DFT results

Crystal & System & Functional & Remark & Shortest bond length Ni-Ni [Å] & Longest bond length Ni-Ni [Å] & Bond length Ni-Mo (to the adsorbate) [Å] \\
\hline
bare Ni(111) & surface Ni atom (bonded to 9 Ni, and to Mo of the adsorbate; 0.1 Å below the adsorbate-free surface's top heavy atom) beside reacted MoO2Cl2 (split into ClMoO2 (on Ni) and Cl (on Ni)), coverage 1.20 per nm² & r2SCAN+rVV10 & other products may be lower & 2.35 & 2.60 & 2.24 \\